DFT results

## Ta4N5 (I4/m), Cu_i
r²SCAN results
remark: not checked against measurements
dissolution energy of Cu, referenced to bulk Cu: 2.53 eV

## IrSi (Pnma), N at a vacancy trap on the Si sublattice, N next to 4 Ir, host Ir displaced off the lattice sites, including the vacancy's formation, N taken from NH3 with release of H2, removed Si referred to the pure element
PBEsol on rescaled r2SCAN geometries results
remark: not checked against measurements
solution energy E_sol excluding zero-point energy: 5.37 eV
solution energy including r2SCAN zero-point energy: 4.96 eV

## W (Im-3m), Ru_W
optB86b-vdW on r2SCAN geometries results
remark: not checked against measurements
dissolution energy of Ru, referenced to bulk Ru: 0.84 eV

## glassy SiO2, one H2O molecule, lowest-energy interstitial site of one cell, centre 2.69 Å from the nearest pristine host atom, shortest contact with the host H···O 2.06 Å
PBE0-D3(BJ) on r2SCAN+rVV10 geometries results
remark: not checked against measurements; a learned potential made the glass
E(host + dissolved gas) − E(host) − E(free gas): -0.39 eV

## glassy Al2O3, one Kr atom, lowest-energy interstitial site of one cell, centre 0.66 Å from the nearest pristine host atom, shortest contact with the host Kr···O 2.94 Å
r2SCAN+rVV10 results
remark: not checked against measurements; a learned potential made the glass; bonds of the glass change
E(host + dissolved gas) − E(host) − E(free gas): 2.35 eV
zero-point energy correction to the solution energy: 0.02 eV

## Cu_i in amorphous Al2SiO5, q = +1, EF = Eg/2 above the VBM, average of the lowest-energy sites of all cells
PBEsol on r2SCAN geometries results
remark: not checked against measurements; a learned potential made the glass
E_sol (ref. bulk Cu): 1.28 eV
incorporation energy relative to an isolated Cu atom: -2.79 eV

## P-doped silica glass (PSG, atomic P/Si = 1/8, Si32P4O74 supercell), one NO molecule, lowest-energy solute site in one amorphous cell, centred 3.29 Å from the nearest atom of the solute-free host, minimum solute–host separation r(O–O) = 3.08 Å
PBE0-D3(BJ) on r2SCAN+rVV10 geometries results
remark: not checked against measurements; the glass is a bond-switching model; the search can miss sites where the gas takes an electron or reacts
E(host + dissolved gas) − E(host) − E(free gas): -0.30 eV

## MoSi2 (I4/mmm), Ni_Si
PBEsol on r2SCAN geometries results
remark: not checked against measurements; may not be converged with the cell's size
dissolution energy of Ni with elemental bulk Ni and Si as reference states: 1.65 eV

## amorphous HfO2, one He atom, at one cell's lowest site, centred 2.14 Å from the nearest atom of the undisturbed glass, closest contact He to O 2.25 Å
r2SCAN+rVV10 results
remark: not checked against measurements; a learned potential made the glass
E(host + dissolved gas) − E(host) − E(free gas): 0.39 eV
zero-point energy correction to the solution energy: 0.06 eV

## porous organosilicate glass (SiCOH) with a CH3:Si ratio of 2:3 (Si27C18O45H54 model), one HF molecule, lowest-energy interstitial site of one cell, centre 2.54 Å from the nearest pristine host atom, shortest contact with the host H···O 1.69 Å
rev-vdW-DF2 on r2SCAN+rVV10 geometries results
remark: not checked against measurements; the glass is a bond-switching model
E(host + dissolved gas) − E(host) − E(free gas): -0.48 eV

## a-SiCN:H with 39 at.% H (modeled as Si36N22C28H54), one N2 molecule, lowest-energy interstitial site of one cell, centre 2.17 Å from the nearest pristine host atom, shortest contact with the host N···H 2.57 Å
PBE0-D3(BJ) on r2SCAN+rVV10 geometries results
remark: not checked against measurements; the glass is a bond-switching model
E(host + dissolved gas) − E(host) − E(free gas): -0.14 eV

## NiAl (Pm-3m), Sn on Al's site
r²SCAN results
remark: not checked against measurements
dissolution energy of Sn with elemental bulk Sn and Al as reference states: 1.64 eV

## one additional Al atom in an amorphous SiO2 network carrying one OH group per six Si atoms, q = +1, EF = Eg/2 above the VBM, average of the lowest-energy sites of all cells
PBEsol on r2SCAN geometries results
remark: not checked against measurements; the glass is a bond-switching model; the glass settled further in some cells
E_sol (ref. bulk Al): -0.99 eV
incorporation energy relative to an isolated Al atom: -4.80 eV

## extra Ru atom in amorphous hydrogenated SiC (SiC:H) containing 42% H, q = -1, EF = Eg/2 above the VBM, average of the lowest-energy sites of all cells
PBEsol on r2SCAN geometries results
remark: not checked against measurements; the glass is a bond-switching model
E_sol (ref. bulk Ru): 1.62 eV
incorporation energy relative to an isolated Ru atom: -6.15 eV

## IrAl (Pm-3m), N trapped at a vacancy of Al, N next to 3 Al and 2 Ir, including the vacancy's formation, N taken from N2 gas, removed Al referred to the pure element
r2SCAN+rVV10 on rescaled r2SCAN geometries results
remark: not checked against measurements; the real crystal is probably full of vacancies, unlike this ideal one
solution energy E_sol excluding zero-point energy: 4.59 eV
solution energy including r2SCAN zero-point energy: 4.63 eV

## NiSi (Pnma), In on Ni's site
RPBE on r2SCAN geometries results
remark: not checked against measurements
dissolution energy of In with elemental bulk In and Ni as reference states: 3.90 eV

## WC (P-6m2), Ag on W's site, rich limits set by the pure elements or spontaneous vacancies, ignoring other compounds
optB86b-vdW on r2SCAN geometries results
remark: not checked against measurements
dissolution energy of Ag from bulk Ag (W-rich): 5.67 eV
dissolution energy of Ag from bulk Ag (C-rich): 5.18 eV

## a-SiOₓ, x = 1.5, with a single Ga interstitial, q = +1, EF = Eg/2 above the VBM, average of the lowest-energy sites of all cells
r²SCAN results
remark: not checked against measurements; the glass is a bond-switching model
E_sol (ref. bulk Ga): 1.74 eV
incorporation energy relative to an isolated Ga atom: -1.10 eV

## Ta (Im-3m), H_i, most favorable position, H 4-fold coordinated by Ta, with respect to H in gaseous H2
RPBE on rescaled r2SCAN geometries results
solution energy E_sol excluding zero-point energy: -0.26 eV
solution energy including r2SCAN zero-point energy: -0.16 eV

## an extra Tl atom in organosilicate glass (SiCOH) with CH2 as a quarter of its bridges, charge 0, mean over cells' lowest sites
r2SCAN+rVV10 on r2SCAN geometries results
remark: not checked against measurements; the glass is a bond-switching model
E_sol (ref. bulk Tl): 1.61 eV
incorporation energy relative to an isolated Tl atom: -0.74 eV

## thallium interstitial in hydrogenated SiCN glass, 39 at.% hydrogen, in the 0 charge state, mean over the most stable site of each cell
DD-PBE0 on r2SCAN geometries results
remark: not checked against measurements; the glass is a bond-switching model
incorporation energy relative to an isolated Tl atom: -0.33 eV

## RuAl (Pm-3m), F_i, energetically preferred site, F with 2 Al and 2 Ru neighbors, referenced to F2 gas
PBEsol on rescaled r2SCAN geometries results
remark: not checked against measurements
solution energy E_sol excluding zero-point energy: 1.21 eV
solution energy including r2SCAN zero-point energy: 1.24 eV

## SiBCN glass (H atomic fraction 8%, model stoichiometry Si28B24N54C8H10), one Kr atom, lowest-energy interstitial site of one cell, centre 3.08 Å from the nearest pristine host atom, shortest contact with the host Kr···H 3.08 Å
rev-vdW-DF2 on r2SCAN+rVV10 geometries results
remark: not checked against measurements; the glass is a bond-switching model
E(host + dissolved gas) − E(host) − E(free gas): -0.44 eV

## TiAl3 (I4/mmm), N at a vacancy trap on the Ti sublattice, N coordinated by 4 Al and 1 Ti, vacancy formation energy included, N referenced to N2 gas and removed Ti to elemental Ti
r²SCAN results
remark: not checked against measurements
solution energy E_sol excluding zero-point energy: 1.67 eV
dissolution energy including zero-point vibrational energy: 1.68 eV